{"compound": "Si0.5Ge0.5(100)-(2×1), with one H on each dimer atom", "system": "etch step (*Ge)(*Si)Ge(OH)2 + H2O(g) → (*Si)Ge(OH)3 + *GeH (H2O breaking the Ge-Ge back bond; once the site has reacted with 1 H2O), at the Ge that starts bonded to O at 1.79, O at 1.80, Si at 2.40 and Ge at 2.44 Å, whose 2.44 Å bond breaks, 1.22 nm² cell", "method": "r2SCAN+rVV10", "remark": "one random arrangement of the alloy", "length of the newly formed Ge–O bond in the product [Å]": 1.79, "length of the newly formed Ge–H bond in the product [Å]": 1.54}
{"compound": "(110)-oriented germanium in which every top surface atom carries one H atom", "system": "etch step (*Ge)(*GeH)2Ge(OH) + H2O(g) + H2O(g) → (*Ge)(*GeH)Ge(OH)2 + *GeH2 + H2O(g) (H2O breaking the Ge-Ge chain bond, with a second H2O as the proton's relay), simulation box with 1.36 nm² in-plane area", "method": "r2SCAN+rVV10", "length of the newly formed Ge–O bond in the product [Å]": 1.80, "length of the newly formed Ge–H bond in the product [Å]": 1.53}